HSE06 ΔSCF on r²SCAN+rVV10 geometries gives a surface Hf atom (bonded to 6 O, and to O of the adsorbate; 1.6 Å below the adsorbate-free surface's top heavy atom; one of 2 alike) beside the adsorbed product of the step O-H* + Si(nPr)(OMe)3 → O-Si(nPr)(OMe)2* + MeOH on hydroxylated m-HfO2(-111) with terminal and bridging OH coverages of 2.3 and 2.3 nm⁻² (0.76 nm⁻² coverage) (remark: its lab check passed, but had no case like this; the product may have lower forms; less sure for a transition metal in a compound) a core-level Hf 4f7/2 binding-energy shift (relative to the substrate's own line) of 0.16 eV.